Calculated properties

- the aqueous oxidation of the Si-P bond of Si(OH)3-PH2 (a cluster model of phosphorus-doped silicon) by peracetic acid, 3 further explicit waters, etchant at 1 mol/L, multistep oxidation: ωB97M-V/C-PCM//B3LYP-D4 (remark: this method missed its lab check; B3LYP-D4 and ωB97M-V disagree, so the saddle may be misplaced) ΔG‡ at 25 °C (maximum rise in G from the reactants or any prior minimum) 89.6 kJ/mol, log₁₀(k_TST/s⁻¹) per bond (25 °C, [etchant] = 1 M) -2.9
- aqueous cleavage of the Si-Si bond of Si(OH)3-SiH2CH3 (a cluster model of carbon-doped silicon) by F⁻, extra explicit waters: 3, etchant: 1 M, mechanism: associative, path: alternative to the lowest found: ωB97M-V/SMD//B3LYP-D4 (remark: this method missed its lab check) ΔG‡ at 25 °C (maximum rise in G from the reactants or any prior minimum) 73.9 kJ/mol
- SiH(GeH3)2-H + H2SO5 reaction (aqueous Si-H oxidation, cluster model of SiGe), one-step oxidation by 1 molar preassociated etchant with 3 added explicit waters: r2SCAN-D4/SMD//B3LYP-D4 (remark: this method missed its lab check; B3LYP-D4 and ωB97M-V disagree, so the saddle may be misplaced) ΔG‡ at 25 °C (maximum rise in G from the reactants or any prior minimum) 70.6 kJ/mol, log10 of the pseudo-first-order Eyring rate constant per bond in s⁻¹ at 25 °C and 1 mol/L preassociated etchant 0.4
- Mo-N cleavage by aqueous HF2⁻ etchant on surface-oxidized Mo nitride (surface cluster model MoO2(OH)-NHMoO2OH), with 3 more explicit water molecules and 1 mol dm⁻³ etchant, entering group attaches to the metal first, not the most favourable route found: ωB97M-V/C-PCM//B3LYP-D4 (remark: this method missed its lab check; the metal has fewer neighbors than in many solids, so may react far more easily than its film; the metal may hold too few waters; ωB97M-V's barriers on metals are below measured ones; forms with a further bridge, which can be much lower, were left out) ΔG‡ at 25 °C (maximum rise in G from the reactants or any prior minimum) 40.7 kJ/mol
- cleavage of Si(C(CH3)3)(OH)2-OSiH3 at its Si-O bond by H3PO4 in water, as a cluster model for a low-k film or a silane monolayer, microsolvated by 3 extra waters, 1 mol/L etchant, associative route: PBE0-D3(BJ)/SMD//B3LYP-D4 (remark: this method missed its lab check) ΔG‡ at 25 °C (maximum rise in G from the reactants or any prior minimum) 97.6 kJ/mol, log₁₀(k_TST/s⁻¹) per bond (25 °C, [etchant] = 1 M) -4.3
- aqueous cleavage of the Si-O bond of Si((CH2)3NH2)(OH)2-OSiH3 (a cluster model of a low-k film or a silane's monolayer) by acid hydrolysis with H3O⁺, extra explicit waters: 3, etchant: 1 M, mechanism: associative, path: alternative to the lowest found: PBE0-D3(BJ)/SMD//B3LYP-D4 (remark: this method missed its lab check) ΔG‡ at 25 °C (maximum rise in G from the reactants or any prior minimum) 93.2 kJ/mol
- the aqueous cleavage of the Si-Si bond of Si(OH)3-Si(SiH3)(GeH3)2 (a cluster model of SiGe) by water, 3 further explicit waters, in pure water, associative path: ωB97M-V/SMD//B3LYP-D4 (remark: this method missed its lab check) ΔG‡ at 25 °C (maximum rise in G from the reactants or any prior minimum) 83.9 kJ/mol, log10 of the Eyring rate constant per bond (s⁻¹) in pure water at 25 °C -1.9
- Si(CH3)2-O Si-O bond of the ring Si(CH3)2O(SiH2O)3 (a low-k organosilicate cluster model) cleaved by HF in water, microsolvated by 3 extra waters, 1 mol/L etchant, associative route: r2SCAN-D4/SMD//B3LYP-D4 (remark: this method missed its lab check) ΔG‡ at 25 °C (maximum rise in G from the reactants or any prior minimum) 92.2 kJ/mol, log₁₀(k_TST/s⁻¹) per bond (25 °C, [etchant] = 1 M) -3.4
- Ge-Se bond breaking by acid hydrolysis (H3O⁺, aqueous) in the GeH2(OH)-SeGeH3 cluster model of GeSe, microsolvated by 3 extra waters, 1 mol/L etchant, associative route: r2SCAN-D4/SMD//B3LYP-D4 (remark: this method missed its lab check; probably too high, as the hydronium must stay beside the bond) ΔG‡ at 25 °C (maximum rise in G from the reactants or any prior minimum) 100.0 kJ/mol, log₁₀(k_TST/s⁻¹) per bond (25 °C, [etchant] = 1 M) -4.7
- the aqueous cleavage of the Ti-N bond of Ti(OH)3-NH2 (a cluster model of the oxidised surface of a nitride of Ti) by HF with H3O⁺, 3 further explicit waters, etchant at 1 mol/L, its parts already together, an alternative to the lowest path found, a path on which the metal first binds the new group: PBE0-D3(BJ)/SMD//B3LYP-D4 (remark: this method missed its lab check; the metal has fewer neighbors than in many solids, so may react far more easily than its film; the metal may hold too few waters; ωB97M-V's barriers on metals are below measured ones) ΔG‡ at 25 °C (maximum rise in G from the reactants or any prior minimum) 39.9 kJ/mol
- aqueous-phase scission of the scandium–nitrogen bond in ScF2(H2O)-NHSc(OH)2(H2O) (a molecular model for ScN) by the F⁻ ion, 3 added explicit waters, c(etchant) = 1 mol/L, via initial addition of the new group to the metal: r2SCAN-D4/SMD//B3LYP-D4 (remark: this method missed its lab check; the metal has fewer neighbors than in many solids, so may react far more easily than its film; the metal may hold too few waters; ωB97M-V's barriers on metals are below measured ones; forms with a further bridge, which can be much lower, were left out) ΔG‡ at 25 °C (maximum rise in G from the reactants or any prior minimum) 45.8 kJ/mol, log₁₀(k_TST/s⁻¹) per bond (25 °C, [etchant] = 1 M) 4.8
- NH3-assisted hydrolysis of the Si–N bond in the silicon oxynitride cluster model Si(OSiH3)2(NH2)-NHSiH3 in aqueous solution, microsolvated by 3 extra waters, 1 mol/L etchant, associative route: r2SCAN-D4/SMD//B3LYP-D4 (remark: this method missed its lab check; probably overstates the barrier, as another protonated group would leave first; ωB97M-V's Si-N barriers are far below those from measured etch rates) ΔG‡ at 25 °C (maximum rise in G from the reactants or any prior minimum) 36.2 kJ/mol, log₁₀(k_TST/s⁻¹) per bond (25 °C, [etchant] = 1 M) 6.5
- aqueous cleavage of the Si-N bond of Si(OPO(OH)2)(OH)2-NHSiH3 (a cluster model of nitride in phosphoric acid) by H2F3⁻, microsolvated by 3 extra waters, 1 mol/L etchant, associative route: LC-ωPBE-D3(BJ)/SMD//B3LYP-D4 (remark: this method missed its lab check; ωB97M-V's Si-N barriers are far below those from measured etch rates) ΔG‡ at 25 °C (maximum rise in G from the reactants or any prior minimum) 22.7 kJ/mol, log₁₀(k_TST/s⁻¹) per bond (25 °C, [etchant] = 1 M) 8.8
- rupture of the Si–O linkage of Si(OH)F2-OSi(OH)3 (a molecular model of SiO2) in water on attack by HO2⁻ (whose O–O linkage stays intact), extra explicit waters: 3, etchant: 1 M, mechanism: associative, path: alternative to the lowest found: r2SCAN-D4/SMD//B3LYP-D4 (remark: this method missed its lab check) ΔG‡ at 25 °C (maximum rise in G from the reactants or any prior minimum) 78.3 kJ/mol
- Si-O bond-breaking step in wet etching of a silylated oxide or low-k film by aqueous HF2⁻ (cluster model Si(C2H5)(CH3)2-OSiH3), microsolvated by 3 extra waters, 1 mol/L etchant, direct reaction without forming an adduct, not the most favorable path found: LC-ωPBE-D3(BJ)/SMD//B3LYP-D4 (remark: this method missed its lab check) ΔG‡ at 25 °C (maximum rise in G from the reactants or any prior minimum) 96.8 kJ/mol
- the aqueous cleavage of the Si-C bond of Si(CH3)(OH)2-CH3 (a cluster model of a low-k organosilicate) by F⁻, 3 further explicit waters, etchant at 1 mol/L, associative path: r2SCAN-D4/SMD//B3LYP-D4 (remark: this method missed its lab check) ΔG‡ at 25 °C (maximum rise in G from the reactants or any prior minimum) 154.6 kJ/mol, log₁₀(k_TST/s⁻¹) per bond (25 °C, [etchant] = 1 M) -14.3
- aqueous cleavage of the Si-C bond of SiF3-CH2NH2 (a cluster model of a low-k film, as made or after a plasma) by OH⁻, extra explicit waters: 3, etchant: 1 M, mechanism: associative, path: alternative to the lowest found: r2SCAN-D4/SMD//B3LYP-D4 (remark: this method missed its lab check) ΔG‡ at 25 °C (maximum rise in G from the reactants or any prior minimum) 123.4 kJ/mol
- HCl-induced Sc–O bond scission in Sc(OH)2(H2O)-OSi(OH)3 (a cluster representing scandium silicate) in water, via initial addition of the incoming ligand to the metal, 1 M etchant as a preformed complex, 3 added explicit waters: PBE0-D3(BJ)/SMD//B3LYP-D4 (remark: this method missed its lab check; the metal has fewer neighbors than in many solids, so may react far more easily than its film; the metal may hold too few waters; ωB97M-V's barriers on metals are below measured ones; forms with a further bridge, which can be much lower, were left out) ΔG‡ at 25 °C (maximum rise in G from the reactants or any prior minimum) 50.1 kJ/mol, log10 of the pseudo-first-order Eyring rate constant per bond in s⁻¹ at 25 °C and 1 mol/L preassociated etchant 4.0
- aqueous cleavage of the Si-Si bond of Si(OH)3-SiH2BH3⁻ (a cluster model of boron-doped silicon) by water, +3 explicit H2O, pure H2O, direct, no adduct, not the lowest path found: ωB97M-V/SMD//B3LYP-D4 (remark: this method missed its lab check) ΔG‡ at 25 °C (maximum rise in G from the reactants or any prior minimum) 164.8 kJ/mol
- HF-mediated Ti–O bond scission in the TiO2 model cluster Ti(OH)F2-OTi(OH)3 in water, with 3 more explicit water molecules and 1 mol dm⁻³ etchant, entering group attaches to the metal first, not the most favourable route found: PBE0-D3(BJ)/SMD//B3LYP-D4 (remark: this method missed its lab check; the metal has fewer neighbors than in many solids, so may react far more easily than its film; the metal may hold too few waters; ωB97M-V's barriers on metals are below measured ones; forms with a further bridge, which can be much lower, were left out) ΔG‡ at 25 °C (maximum rise in G from the reactants or any prior minimum) 45.0 kJ/mol
- F⁻-induced cleavage of the Si-C bond of SiF3-C2H5 in water (cluster model of an as-deposited or plasma-treated low-k film), microsolvated by 3 extra waters, 1 mol/L etchant, associative route: LC-ωPBE-D3(BJ)/SMD//B3LYP-D4 (remark: this method missed its lab check) Δ‡G at 25 °C (greatest increase from the reactants or any preceding local minimum, counting those off the path) 129.6 kJ/mol, log₁₀(k_TST/s⁻¹) per bond (25 °C, [etchant] = 1 M) -9.9
- aqueous-phase oxidation of Ge(OH)3-SiH3 (a cluster representing SiGe) at the Ge-Si bond by the ClO⁻ ion, extra explicit H2O: 3, etchant: 1 mol/L, reaction type: multistep oxidation: LC-ωPBE-D3(BJ)/SMD//B3LYP-D4 (remark: this method missed its lab check; only the oxidant's O transfer was searched, and its Cl transfer may be much faster; ωB97M-V's barriers for Ge and SiGe are far above those from measured etch rates) ΔG‡ at 25 °C (maximum rise in G from the reactants or any prior minimum) 41.7 kJ/mol, log₁₀(k_TST/s⁻¹) per bond (25 °C, [etchant] = 1 M) 5.5
- NH3-mediated Ta–O bond scission in the Ta2O5 model cluster TaO(OH)2-OTaO(OH)2 in water, with 3 more explicit water molecules and 1 mol dm⁻³ etchant, entering group attaches to the metal first, not the most favourable route found: PBE0-D3(BJ)/SMD//B3LYP-D4 (remark: this method missed its lab check; the metal has fewer neighbors than in many solids, so may react far more easily than its film; the metal may hold too few waters; ωB97M-V's barriers on metals are below measured ones; forms with a further bridge, which can be much lower, were left out) ΔG‡ at 25 °C (maximum rise in G from the reactants or any prior minimum) 64.5 kJ/mol
- the aqueous cleavage of the Sn-O bond of SnF3-OSi(OH)3 (a cluster model of a silicate of Sn) by HF2⁻, 3 further explicit waters, etchant at 1 mol/L, a path on which the metal first binds the new group: PBE0-D3(BJ)/SMD//B3LYP-D4 (remark: this method missed its lab check; the metal has fewer neighbors than in many solids, so may react far more easily than its film; the metal may hold too few waters; ωB97M-V's barriers on metals are below measured ones; forms with a further bridge, which can be much lower, were left out) ΔG‡ at 25 °C (maximum rise in G from the reactants or any prior minimum) 61.6 kJ/mol, log₁₀(k_TST/s⁻¹) per bond (25 °C, [etchant] = 1 M) 2.0